Computed values

With PBE+D3, we obtain for intermetallic CuAu3 in Pm-3m (remark: doubtful) a density of electronic states g(E) within roughly 0.2 eV on either side of the Fermi level of 0.241 states/eV per atom.